stibnite Sb2S3 [Pnma, no. 62], Hg on the Sb site (3-fold site), 1/16 substitution | r²SCAN (remark: doubtful: the moment doesn't fit the electron count, so bands are partly filled on this k-mesh) | net spin moment of the cell 0.805 μB | largest spin moment on one atom 0.104 μB
B20 CoSi [P2_13, no. 198], Au on the Si site, 1/16 substitution | vdW-DF2 (remark: doubtful: the moment doesn't fit the electron count, so bands are partly filled on this k-mesh) | net spin moment of the cell 1.14 μB | largest spin moment on one atom 0.124 μB
NaHF2 [Pnnm, no. 58], neutral H vacancy, 32-atom simulation cell | LDA | net spin moment of the cell 1 μB | largest spin moment on one atom 0.443 μB
θ-Al2O3 [C2/m, no. 12], H on the O site (site 1 of 3), x_H = 2.78% | MS1 | net spin moment of the cell 1 μB | largest spin moment on one atom 0.189 μB
β-NaFeO2-type MgSiN2, Re on the Mg site, x_Re = 12.5% | r²SCAN | net spin moment of the cell 1 μB
VSe2 [P6_3/mmc, no. 194], neutral Se vacancy (site 2 of 2), 36-atom simulation cell | HISS (remark: doubtful: the cells may differ in a second way, such as a distortion that only some of them made, so their differences needn't come from the stated change) | net spin moment of the cell 14.5 μB
InAl3As2Sb2 [Cmm2], neutral As vacancy, 32-atom cell | r2SCAN+D3(BJ) (remark: doubtful: the moment doesn't fit the electron count, so bands are partly filled on this k-mesh) | net spin moment of the cell 0.778 μB | largest spin moment on one atom 0.088 μB
K2YSbTe4 [P2/m, no. 10], neutral Y vacancy, 32-atom simulation cell | TM (remark: doubtful: the moment doesn't fit the electron count, so bands are partly filled on this k-mesh) | net spin moment of the cell 2.549 μB | largest spin moment on one atom 0.122 μB
HfZr2S4Se2 [P3m1, no. 156], vanadium on the Hf site, 1/4 substitution | r2SCAN+D3(BJ)-ATM | net spin moment of the cell 1.044 μB | largest spin moment on one atom 1.445 μB
ZnO2 [Pa-3], Al substituting for Zn, 1 in 16 | AM05 | net spin moment of the cell 0.999 μB | largest spin moment on one atom 0.056 μB
ordered YSc0.5In0.5N2 [Cmmm, no. 65], neutral In vacancy, 32-atom simulation cell | GGA-PBEsol (remark: doubtful: the moment doesn't fit the electron count, so bands are partly filled on this k-mesh) | net spin moment of the cell 1.684 μB | largest spin moment on one atom 0.193 μB
B-V2O5, Se on the vanadium site, 1/8 substitution | r²SCAN | net spin moment of the cell 1 μB | largest spin moment on one atom 0.130 μB
UCu2P2O10 [C2/m], neutral H interstitial, 30-atom cell | TM (remark: doubtful) | net spin moment of the cell 0.177 μB | largest spin moment on one atom 0.591 μB
ordered Mg0.5Zn0.5S0.5Se0.5 [Cm, no. 8], Cu on the Zn site (next to 1 S and 3 Se), 1/8 substitution | GGA-PBEsol (remark: doubtful) | net spin moment of the cell 0.102 μB | largest spin moment on one atom 0.035 μB
Ge2OF4 [Cc], neutral H interstitial, 28-atom cell | r2SCAN+rVV10 | net spin moment of the cell 1 μB
Cs2PtF4Cl2 [I4/mmm, no. 139], Ba on the Cs site, 1/8 substitution | WC (remark: doubtful) | net spin moment of the cell 0.000 μB | largest spin moment on one atom 0.000 μB
Ga5Al3N7P [P3m1, no. 156], Fe on the Ga site (site 2 of 5), x_Fe = 20% | PBEsol+U+SOC (remark: doubtful: the moment doesn't fit the electron count, so bands are partly filled on this k-mesh) | net spin moment of the cell 4.649 μB | largest spin moment on one atom 4.101 μB | largest orbital moment on one atom, in size 0.086 μB
InWO4F [C2/m], neutral W vacancy, 42-atom cell | mBEEF | net spin moment of the cell 4 μB | largest spin moment on one atom 1.364 μB
fergusonite YNbO4 [C2/c, no. 15], Al on the Nb site, 1/4 substitution | BLYP | net spin moment of the cell 2 μB | largest spin moment on one atom 0.582 μB
breathing pyrochlore CuGaCr4S8, neutral antisite Cu on the S sublattice (next to 3 Cr and 1 Cu), 28-atom simulation cell | r2SCAN+rVV10 (remark: not the ground state; doubtful: the moment doesn't fit the electron count, so bands are partly filled on this k-mesh) | net spin moment of the cell 24.21 μB | largest spin moment on one atom 2.979 μB
alpha-TcCl3, Te on the Cl site (site 2 of 3), 1/18 substitution | SCAN | net spin moment of the cell 1 μB | largest spin moment on one atom 0.423 μB
Ge2N2O [Cm], As substituting for Ge, 1 in 12 | r²SCAN | net spin moment of the cell 1 μB | largest spin moment on one atom 0.235 μB
ordered HfS1.5Se0.5 [P3m1, no. 156], neutral S vacancy (site 3 of 3), 24-atom simulation cell | rev-vdW-DF2 (remark: doubtful: the moment doesn't fit the electron count, so bands are partly filled on this k-mesh) | net spin moment of the cell 1.087 μB | largest spin moment on one atom 0.141 μB
Zn3Al2Se6 [R3], Bi substituting for Se (site 1 of 4), 1 in 24 | DSH | net spin moment of the cell 1 μB | largest spin moment on one atom 0.317 μB
NaAgMnTe2 [P3m1, no. 156] | r²SCAN | net spin moment of the cell 30 μB | largest spin moment on one atom 4.540 μB
ZrO2 [P42/nmc], Re substituting for Zr, 1 in 16 | r2SCAN+D3(BJ) | net spin moment of the cell 1 μB | largest spin moment on one atom 0.579 μB
ordered In0.625Ga0.375As [P3m1, no. 156], neutral As vacancy (next to 4 In), 32-atom simulation cell | GGA-PBEsol (remark: doubtful) | net spin moment of the cell 0.300 μB | largest spin moment on one atom 0.021 μB
ZrGe2O6 [C2/c, no. 15], vanadium on the Zr site, 1/4 substitution | r2SCAN+D3(BJ) | net spin moment of the cell 1 μB | largest spin moment on one atom 0.834 μB
Ge2S3Se [Cm], I substituting for Se, 16.7% I | r2SCAN+rVV10 | net spin moment of the cell 1 μB | largest spin moment on one atom 0.122 μB
2H-WSe2, Ge on the W site, 1/18 substitution | BEEF-vdW | net spin moment of the cell 1.991 μB | largest spin moment on one atom 0.207 μB
Y3In3TiS8 [R-3m, no. 166], neutral antisite Ti on the In sublattice, 30-atom simulation cell | GGA-PBEsol (remark: doubtful: the moment doesn't fit the electron count, so bands are partly filled on this k-mesh) | net spin moment of the cell 2.556 μB | largest spin moment on one atom 1.475 μB
chalcopyrite MgGeP2, vanadium on the Mg site, 1/8 substitution | PBEsol+SOC | net spin moment of the cell 2.999 μB | largest spin moment on one atom 2.182 μB | largest orbital moment on one atom, in size 0.050 μB